monoclinic BaPbWO5 in C2/m by DFT-HSE06 => theoretical bandgap energy 3.8 eV
tetragonal AcPtGe in I41md by DFT-r2SCAN => E_form -1.2 eV per atom
tetragonal ZnGa2GeN4 in I-4 by r²SCANh => cell volume per atom 11 Å^3/atom
monoclinic CsNp2O7 in Pc by DFT-r2SCAN => maximum local moment m_max 0.95 μ_B, magnetic polarization J 0.00 T, lowest energy among non-FM spin configurations, referenced to FM -10 meV per magnetic atom
Ba3VN3 in P63/m by DFT-r2SCAN => net magnetic moment μ 0.1 Bohr magnetons per atom
rhombohedral SrCdO2 in R-3m by r²SCANh => net magnetic moment μ 0.0 Bohr magnetons per atom
double perovskite Ba2LuNbO6 by r²SCANh => theoretical smallest valence-to-conduction band separation at the same k-point 4.40 eV, mass density 7.23 g/cm³, energy above the convex hull of competing phases -85 meV per atom
SrB2C6 in P6/mmm, temperature: 300 by a constant relaxation time in r²SCAN with spin-orbit coupling => S (undoped, T = 300 K) 2 μV K⁻¹
Ag2Mn3O8 in C2/m by r²SCAN+U => cell volume per atom 11 Å^3/atom
trigonal Ca3Mn2In4S7 in P3m1 by a learned potential, on a structure that the potential relaxed and DFT didn't => MLIP-relaxed volume (no DFT relaxation) 24.46 Å^3/atom, MLIP formation energy (MLIP-relaxed structure, no DFT relaxation) -1.268 eV per atom, MLP-predicted formation energy with respect to competing phases for a structure relaxed by the MLP only, without DFT 112 meV per atom
orthorhombic CrMoBr2Cl4 in Fdd2 by r²SCAN+U+rVV10 => mass density 3.69 g/cm³, energy above the convex hull of competing phases 13 meV per atom
monoclinic K2Hf3ZrO9 in C2/m by DFT-r2SCAN => net magnetic moment μ 0.0 Bohr magnetons per atom
tetragonal Li2CuGeO4 in P4/nmm by DFT-r2SCAN => theoretical smallest valence-to-conduction band separation at the same k-point 1.51 eV
Ti4Fe3 in P6/mmm by DFT-PBE => mass density 6.07 g/cm³, energy above the convex hull of competing phases 148 meV per atom, cohesive energy 5.34 eV per atom, total DOS at the Fermi energy 0.78 per eV per atom
MgBe2As2 in P-3m1 by DFT-PBEsol => temperature coefficient of the bandgap dE_g/dT around 300 K, excluding thermal expansion -0.075 meV/K, PBEsol high-frequency dielectric constant 12, PBEsol static relative permittivity εr 20.9, average polar phonon energy (PBEsol) 39 meV
BaPt2As2 in I4/mmm by DFT-r2SCAN => mass density 10.70 g/cm³, energy above the convex hull of competing phases 54 meV per atom, cohesive energy 4.69 eV per atom, total DOS at the Fermi energy 0.40 per eV per atom